{"compound": "trigonal SSe7Sn3Ti", "space_group": "P3m1, no. 156", "method": "r2SCAN+D3(BJ)", "CBM effective mass [m₀]": 0.75}